## Hf1 Si2 Ti1, (100) film, about 7 Å thick (on the ordered crystal's own axes), with Nb for the outermost Ti
HSE03 results
calculated band gap: 0.00 eV